Formula & Case & Method & Smallest bond length between I of the adsorbate and Rh of the surface [angstrom] \\
\hline
monatomic iodine adsorbed on the (111) facet of Rh after adsorption of ethyl-Cp groups to an areal density of 1.9 nm⁻² & slab area 1.57 × 10⁻¹⁴ cm² per cell & rev-vdW-DF2 & 2.69 \\